First-principles data

Task: estimate the the RPA on formation and cohesion (on r2SCAN's orbitals) result for Ba₂ScO₄ (space group #139).
Answer: atomisation energy per atom within the random phase approximation (RPA) 5.51 eV per atom and compound formation energy from RPA total energies -3.03 eV per atom

Task: estimate the AFQMC on cohesion (with the RPA's size correction) result for anti-Ruddlesden-Popper Ca₄Sb₂O (space group #139).
Answer: E_coh (AFQMC) 4.04 eV per atom and relative correlation contribution to the cohesive energy 37.3 %